Simulation summary

formula  symmetry  case  method  remark  result
SiH3N(CH3)2* → N(CH3)2* + SiH3* on iPr-amd-precovered (1.3 nm⁻²) Co/Si-terminated CoSi(100)  -  1.56 nm² cell, iPr-amd: N,N'-diisopropylacetamidinate  optB88-vdW//rev-vdW-DF2  the same calculation in rev-vdW-DF2 missed its lab check on clean surfaces' barriers; the program warned about an electronic state; only an estimate, as no saddle converged; the clean surface's cell may differ in width  transition-state energy relative to that on the clean surface, both referenced to the gas phase 0.94 eV
amorphous Ga-Zn oxide (Ga:Zn = 1:1)  -  Zn atom (bonded to 4 O; 3.36 Å from the defect) at an O vacancy (charge +2; the missing O was bonded to 3 Ga; nearest metals Ga at 1.8 Å, Ga at 1.8 Å, Ga at 2.3 Å, Zn at 3.3 Å and Zn at 3.4 Å)  LAK on r2SCAN geometries  such values missed their lab check; a learned potential made the glass; includes a lasting rearrangement of the glass  zinc-67 quadrupolar coupling C_Q 21.6 MHz
reaction Ni(CH2CHCH2)(Cp)* → Ni(CH2CCH2)(Cp)* + H* on Si-terminated NiSi2(111) precovered with 15.6 Ni per nm²  -  supercell area of 1.15 nm²  harmonic transition-state theory on RPBE//rev-vdW-DF2  may be too fast, as any rise to the separated fragments isn't counted  log10(k1/s⁻¹), forward step, T = 200 °C 1.9; log10(k1/s⁻¹), forward step, T = 300 °C 3.8; log10(k1/s⁻¹), forward step, T = 400 °C 5.2; log10 of the reaction probability per gas-surface collision at 300 °C -11.2
InP  -  phosphorus–phosphorus complex (PIn–PIn), most favourable atomic arrangement for each defect charge  DFT-r2SCAN  -  V_rel (q = -2, EF = VBM) -11.9 Å3; relaxation volume in charge state -2 with the Fermi level at the conduction band minimum -39.3 Å3; (dE_f/dε_∥)_min over orientations, (001) biaxial strain, tension positive, q = -2, EF = E_VBM -30 meV/%; maximum dE_f/dε over defect orientations for biaxial tensile strain in the (001) plane, q = -2, EF at the VBM 190 meV/%; strain derivative of the defect formation energy for uniaxial stress along [110] (tensile strain positive), charge state -2, EF at the VBM, minimum over defect orientations -34 meV/%; upper limit over orientations of the formation energy vs. tensile strain slope, uniaxial stress along [110], charge -2, Fermi energy at the valence band edge 117 meV/%
La–Y co-doped polar o-phase Hf0.5Zr0.5O2 (Pca2_1) with La on 6.25% and Y on 6.25% of cation sites, compensated by vacancies on 3.12% of O sites  -  unstressed, disorder represented by a single Hf14Zr14La2Y2O62 quasirandom cell  DFT-HSE06  -  mean static relative permittivity at constant strain 24.3; static relative permittivity εr along the long axis a at constant strain 20.9; ε22^S (static) 24.9; static dielectric tensor component ε33 at fixed strain, with 3 along the polar axis c 27.0
atomistic model 4 of SiO2 on the basal planes of 4H-SiC  -  C atom (bonded to 1 H at 1.09 Å and 3 C at 1.63 to 1.65 Å; bonded to the added H; 0.9 Å into the 4H-SiC from the interface at the Si face (0001) of 4H-SiC) at a regular C-C bond with added 2 H (charge +2; 0.1 Å into the 4H-SiC from the interface at the Si face (0001) of 4H-SiC) in a stack  r2SCAN ΔSCF on HSE06 geometries  atoms' shifts narrowly missed their lab check; one small model of the interface; a bond of the stack has broken; the named bond stays whole, and another breaks  defect-induced shift in the C 1s binding energy of the same atom 0.94 eV
the aqueous cleavage of the Si-N bond of SiH(OH)2-NHSiH3 (a cluster model of silicon nitride) by two HF  -  3 further explicit waters, etchant at 1 mol/L, its parts already together, associative path  DLPNO-CCSD(T)/CBS//B3LYP-D4 plus ωB97M-V/SMD solvation  this method missed its lab check; the change with temperature is unreliable; ωB97M-V's Si-N barriers are far below those from measured etch rates  log10 of the Eyring rate constant per bond (s⁻¹) at 80 °C and 1 M preassociated etchant 3.4
cyclo[CH(SiI3)CHCHCHCH](ads) → cyclo[CH(SiI2)CHCHCHCH](ads) + I(ads) on Mo/Si-terminated MoSi2(110) (tetragonal phase)  -  -  optB88-vdW//rev-vdW-DF2  not checked against measurements  reaction energy relative to isolated adsorbed species, without coadsorbate interactions -1.34 eV
α-Al2O3  R-3c  interstitial Ir, charge +2, spin 1/2, about Ci symmetry, nucleus: Ir with 6 O at 2.03 to 2.22 Å and 2 Al at 2.29 Å, part of the defect and with the most spin  DFT-HSE06  transition-metal guests' couplings missed their lab check; the orbital term is left out, and may be large; the isotropic part lacks core polarization; in a test radical the isotropic part was over 25% off the all-electron value  anisotropic ¹⁹³Ir hyperfine constant b (A∥ = a + 2b) 18.1 MHz
corundum-type Ga2O3  -  substitutional barium impurity at the gallium site (BaGa)  DFT-HSE06  the host's gap may be too narrow; not checked against measurements  acceptor ionization energy (0/−1) 1.38 eV; (0/−1) thermodynamic transition level below the conduction band edge 3.26 eV
ZrSi2  Cmcm  Cl_i migration, resting configuration: Cl substituting for Si, displaced Si atom pushed off its site, minimum-diffusivity direction [010]  RPBE + harmonic transition-state theory on rescaled r2SCAN geometries and vibrations  not checked against measurements; one saddle of the network is mostly a move of host atoms, with an assumed prefactor; most of the impurity would be trapped at vacancies, so a measured diffusivity would be lower; reaching this path from the most stable site may cost more  base-10 logarithm of the diffusivity D (m²/s) at 100 °C -38.1; base-10 logarithm of the diffusivity D (m²/s) at 400 °C -24.4; base-10 logarithm of the diffusivity D (m²/s) at 800 °C -18.0; activation energy for diffusion from the Arrhenius slope at 400 °C 2.28 eV; log10 of the diffusion pre-exponential factor D0 (m²/s) at 400 °C -7.3
a-In-Zn-O (cation ratio In:Zn = 1:5)  -  Zn atom (bonded to 4 O and 1 H; to 5 O without the defect; 2.19 Å from the defect) at interstitial H (charge -1; as H on metal; nearest metals Zn at 1.6 Å, In at 1.9 Å, Zn at 2.2 Å, Zn at 3.1 Å and In at 3.2 Å)  LAK on r2SCAN geometries  such values missed their lab check; a learned potential made the glass; usually not the lowest form at this charge; includes a lasting rearrangement of the glass  zinc-67 quadrupolar coupling C_Q -20.3 MHz
single Co adatom on Ta(110) with 0.25 ML Mo substituted into the top layer  -  -  transition-state theory on r2SCAN+rVV10  not checked against measurements; functionals disagree on its spin; the added element's arrangement is assumed  jump rate per path along the easiest diffusion direction at 25 °C 62 s⁻¹; jump rate per path along the easiest diffusion direction at 100 °C 8500 s⁻¹; jump rate per path along the easiest diffusion direction at 250 °C 2.4e+06 s⁻¹; jump rate per path along the easiest diffusion direction at 400 °C 5.3e+07 s⁻¹
ferroelectric orthorhombic HfO2  -  carbon–magnesium complex (CO–MgHf), charge +1, spin 1/2, on the O site with 3 Hf at a mean 2.10 Å, about C1 symmetry, nucleus: Mg with 6 O at 1.96 to 2.34 Å and 1 C at 2.22 Å, part of the defect, 2.22 Å from the atom with the most spin  DFT-HSE06  the electron may be partly the host's own; the isotropic part lacks core polarization  ²⁵Mg isotropic hyperfine coupling constant 0.36 MHz; ²⁵Mg axial hyperfine parameter b (A∥ = a + 2b) -0.75 MHz
a-InGaZnO4 with 6.9 surface OH sites per nm²  -  band of the O-H stretch of hydrogen-bonded OH bonded to Ga and In (one mode per cell) at the reacting site before the step O-SiH2(NHtBu)* + H2O → O-SiH2(OH)* + tBuNH2 (earlier: SiH2(NHtBu)2 binds at O-H and loses NHtBu as tBuNH2), 1.2 nm² surface cell  rev-vdW-DF2  such values missed their lab check in r2SCAN+rVV10; one small patch, and a learned potential made the glass  harmonic vibrational wavenumber ν̃ 3005 cm-1
homogeneous gas-phase protolytic reaction between Ti(OH)2Br2 and H2O producing Ti(OH)3Br and HBr  -  -  CCSD(T)//ωB97X-D3(BJ)  the same calculation in ωB97M-V missed its lab check on activation energies; its basis overbinds saddles with such heavy atoms, so the barrier is probably too low  enthalpy of activation at 298 K (singlet pathway, from separated reactants) 25.9 kJ mol⁻¹
O2 adsorbed on Rh(111) precovered with hexafluoroacetylacetonate at 1.3 per nm²  -  1.57 nm² cell, hfac: hexafluoroacetylacetonate  optB88-vdW//rev-vdW-DF2  the same calculation in rev-vdW-DF2 missed its lab check on clean surfaces  E_ads (negative if bound) -1.76 eV
OH-terminated α-cristobalite SiO2(101) with 4.9 OH nm⁻² as single silanols  -  reaction O-BMe2* + NH3 → O-BMe(NH2)* + CH4 (co-reactant's ligand exchange; following O-H* + BMe3 → O-BMe2* + CH4; the grafted B is bonded to one O of the surface), cell area 1.63 nm²  HSE06-D3(BJ)//r2SCAN+rVV10  r2SCAN+rVV10 missed its lab check on barriers  energy barrier relative to the adsorbed reactants 1.65 eV; ETS relative to the separated reactants 0.62 eV; reverse activation barrier Ea,r with respect to the adsorbed products 2.11 eV
zircon-type HfSiO4  -  substitutional iron impurity at the hafnium site (FeHf), total magnetic moment 6 μB for q = 0 and 5 μB for q = -1  DFT-HSE06  the spin is unsure; such energies were too low in their lab check  photon energy of vertical emission on electron capture at charge 0, if radiative 5.22 eV; E_abs for hole photoemission to the valence band from q = 0 (vertical) 2.02 eV
La2O3(0001) (hexagonal, hydroxylated, 10.0 OH/nm²)  -  band of the O-H stretch of OH bonded to three La (2 modes per cell) at the reacting site before the step O-H* + SiMe3(NMe2) → O-SiMe3* + HNMe2, 1.2 nm² surface cell  DFT-PBEsol  such values missed their lab check in r2SCAN+rVV10; one of several forms of this termination  intensity-weighted harmonic frequency ΣI_iω_i/ΣI_i 3714 cm-1
chlorine-passivated Ge(100)-2×1 surface with a single Cl on every dimer atom  -  C atom (in C8H24HfN4; bonded to 3 H and N; C-N 1.45 Å; one of 6 alike) of reacted Hf(NMe2)4 (turned into C8H24ClHfN4 (with Cl from the slab, on Ge)), adsorbate coverage of 0.78 per nm²  HSE06 ΔSCF on r2SCAN+rVV10 geometries  not checked against measurements; other products may be lower  carbon 1s core-electron binding-energy shift relative to C bonded to 3 H and N in gaseous Hf(NMe2)4, averaged over 8 such atoms -0.20 eV
Ga-V co-doped m-ZrO2 (P21/c), 3.12 cat% Ga and 3.12 cat% V  -  unstressed, disorder represented by a single Zr30GaVO64 quasirandom cell  r2SCAN+rVV10  -  mean static relative permittivity at constant strain 20.7; lowest principal low-frequency permittivity at constant strain, electronic plus ionic 16.9; median principal value of the static relative permittivity tensor, constant strain 21.7; maximum principal static dielectric constant, strain-clamped 23.6
second transition state of Si-Si bond rupture in SiH(SiH3)2-SiH3, modelling silicon, by F⁻(aq)  -  2 further explicit waters, etchant at 1 mol/L, associative path; at this point: Si-Si breaks  ωB97M-V/SMD//B3LYP-D4  -  partial charge on the central Si from IAO population analysis 0.71 e; net atomic charge of the leaving Si from IAO population analysis -0.27 e
amorphous In-Ga-Zn-O (In:Ga:Zn = 10:1:1)  -  O atom (bonded to 3 In; 3.03 Å from the defect) at an O vacancy with one H 3.6 Å away (charge -1; as H on metal; the missing O was bonded to 3 In and 1 Zn; the metals nearest to the vacant site are In at 1.7 Å, In at 2.0 Å, In at 2.3 Å, In at 3.5 Å and In at 3.9 Å)  HSE06 on r2SCAN geometries  such values missed their lab check; a learned potential made the glass; it may ionize in a larger cell; metals trap two of the electrons, and in HSE06 such forms are almost never as stable as charge +1  nuclear quadrupole coupling constant C_Q of ¹⁷O 2.97 MHz
CHCCHCO* fragmentation step giving CHCCH* + CO* on a RuAl(110) slab with an Al/Ru mixed termination  -  -  harmonic transition-state theory on RPBE//rev-vdW-DF2  -  log10(k1/s⁻¹), forward step, T = 200 °C 8.9; log10(k1/s⁻¹), forward step, T = 300 °C 9.7; log10(k1/s⁻¹), forward step, T = 400 °C 10.3; log10 of the site-normalized backward rate constant in s⁻¹ at unit coverages, 300 °C 3.3; log10 of the reaction probability per gas-surface collision at 300 °C 0.0
hydroxylated anatase TiO2(001) with 4.7 terminal OH/nm²  -  reaction O-H* + SiCl4 → O-SiCl3* + HCl (first ligand exchange), 1.28 nm² supercell  rev-vdW-DF2//r2SCAN+rVV10  not checked against measurements  ΔE_rxn from the separated reactants to the separated products, at the most favourable site found -0.44 eV
c-In2O3  -  tungsten–oxygen complex (W_In–O_i), charge +1, C1 symmetry, local vibrational mode: the 5th highest of 5, mostly of atoms other than the defect's O  DFT-r2SCAN  may lie within the host's longitudinal optical band  normalised kinetic energy distribution (KED) weight in the mode for a neighbouring O atom 2.51 Å away from the defect's O 0.23; kinetic energy fraction of the mode localized on an O atom near the defect 0.19; proportion of the vibrational mode's kinetic energy localised on the oxygen of the defect 0.08; normalised kinetic energy distribution (KED) weight in the mode for a neighbouring O atom 2.31 Å away from the defect's O 0.07; normalised kinetic energy distribution (KED) weight in the mode for a neighbouring O atom 2.59 Å away from the defect's O 0.02
a-In-Zn-O (cation ratio In:Zn = 5:1)  -  O atom (bonded to 4 In; 1.79 Å from the defect) at an O vacancy (charge +2; the missing O was bonded to 3 In; nearest metals In at 2.1 Å, In at 2.1 Å, In at 2.7 Å, Zn at 3.0 Å and In at 3.8 Å)  HSE06 on r2SCAN geometries  such values missed their lab check; a learned potential made the glass  nuclear quadrupole coupling constant C_Q of ¹⁷O 4.16 MHz
F on O's site in amorphous In-Ga-Zn oxide (In:Ga:Zn = 1:3:6)  -  mean over sites  HISS + transition-state theory with r2SCAN prefactors  a learned potential made the glass; not checked against measurements; a lower hop is often missed; one hop doesn't show how mobile it is  log10(rate/s⁻¹) of the lowest-barrier F hop to a new site, q = +1, T = 100 °C -6.5; log10(rate/s⁻¹) of the lowest-barrier F hop to a new site, q = +1, T = 250 °C -0.9; log10(rate/s⁻¹) of the lowest-barrier F hop to a new site, q = +1, T = 400 °C 2.2
atomic N on the Al-terminated γ-TiAl(110) surface  -  indices of the four-atom cell, 1.5 N atoms/nm², most stable site  RPBE on rescaled rev-vdW-DF2 geometries  the same calculation in rev-vdW-DF2 missed its lab check on pure metals  E_ads(N) vs. NH3(g) − 3/2 H2(g) (exothermic if < 0) -0.73 eV
hydrogenated a-SiCN containing 21 atom % H (Si46N32C26H28 supercell)  -  reaction Si-C + H2 → Si-H + H-C of one molecule with one Si-C bond, scission of a representative 1.91 Å bond, with 2 N and 2 C around the attacked silicon and 1 H and 3 Si around the leaving carbon, whose other bonds lie 97°, 112° and 127° from it  r2SCAN+rVV10  barely checked against measurements; the glass is a bond-switching model; other bonds change too; this glass's gap and easiest reactions may be those of defects; probably about 0.2 eV too low, to judge by coupled cluster on molecules  barrier height ΔE‡ relative to the infinitely separated molecule and glass 2.68 eV; reaction barrier measured from the molecule's most stable state beside the bond 2.74 eV
[Ru(C2HO4)(H2O)5]⁺ cation in water  -  octahedral, singlet, ligand bound by 1 carboxyl O, protonated at carboxyl O; ligand, in any protonation state: oxalate  B3LYP-D4/C-PCM with 12 explicit outer waters  -  average Ru–O bond distance for coordinated carboxy groups 2.058 Å; mean Ru–O(water) bond distance 2.149 Å; number of hydrogen bonds donated to outer-sphere water molecules 9; number of hydrogen bonds accepted from outer-sphere water molecules 7